* tetragonal Ti2In5 (space group P4/mbm): GGA-PBEsol heat of formation -0.20 eV atom⁻¹
* hexagonal Sr2NiCuSb2 (space group P-6m2), aluminum atom occupying a nickel lattice site, 1 in 4: r²SCAN lattice parameter along the a axis 4.454 angstrom, c 9.117 angstrom, mean distance between the dopant and its 3 nearest neighbours 2.681 angstrom, lattice volume change on a per-atom basis 1.376 %